Computed values

When the reactant complex of the gas-phase ligand exchange IrHF5 + AlH3 → IrH2F4 + AlH2F (quartet) is calculated with ωB97X-D3(BJ), the separation of the aluminum and fluorine atoms between which the reaction forms a bond is 1.78 Å and the MBO(Al–F) for the bond formed during the reaction is 0.72.